Simulation summary

Crystal & Space group & Case & Theory & Distance from the Cl atom to its nearest neighbour, In (charge +2) [Å] & Displacement of the Cl atom from the lattice site (charge +2) [Å] & Distance from the Cl atom to its nearest neighbour, In (charge 0) [Å] & Displacement of the Cl atom from the lattice site (charge 0) [Å] \\
\hline
zinc-blende InP & F-43m & Cl on P's site & r²SCAN+rVV10 & 2.81 & 0.05 & 2.57 & 1.14 \\